| Compound | Symmetry | Functional | Remark | Formation energy [eV/atom] | experiment |
|---|---|---|---|---|---|
| TiSnPt10P2 | I4/mmm | PET-MAD-S 1.6 (machine-learned potential) | - | -0.56 | - |
| MgGeS3 | C2/c | DFT-PBEsol | - | -0.76 | - |
| Ba2ZrTaO6 | Fm-3m | DFT-PBEsol | - | -3.19 | - |
| Fe6Co2PdNi | P4mm | rVV10 | doubtful: it includes the strain energy of another functional's geometry | 0.03 | - |
| W8Ta | I4/mmm | vdW-DF-C09 | doubtful: it includes the strain energy of another functional's geometry | -0.05 | - |
| AgRaSH | P4/nmm | PET-MAD-S 1.6 (machine-learned potential) | - | -0.86 | - |
| Ga4Ti2Er | I4/mmm | MACE-MPA-0 (machine-learned potential) | - | -0.54 | - |
| MgTa2Pt4Zn | R-3m | PET-OMat-S (machine-learned potential) | - | -0.56 | - |
| CuMg2 | P4/mmm | DFT (LDA) | - | 0.09 | CuMg2 (Fddd): formation enthalpy -28.8 kJ/mol (298 K) |
| Rh8Ge | I4/mmm | DFT-PBEsol | - | -0.07 | - |
| CaCu2In2S5 | P1 | DFT-PBEsol | - | -0.75 | - |
| Al2GaMg2 | P2/m | DFT-PBEsol | - | -0.03 | - |